Computed values

We ran HSE06@PBE on Ga₃AlSb₄ [P-4m2, No. 115] and found that its calculated direct band gap is 0.977 eV. We ran LDA on cubic perovskite CsCdF₃ (-1% biaxial strain in the (001) plane) and found that its calculated direct band gap is 4.220 eV.